First-principles data

* W₆Mo₃Cr₃C₇N₅ (space group P1, #1): r²SCAN (remark: doubtful: the cells may be in different spin or electronic states, so their differences needn't come from the stated change) volume 10 Å³/atom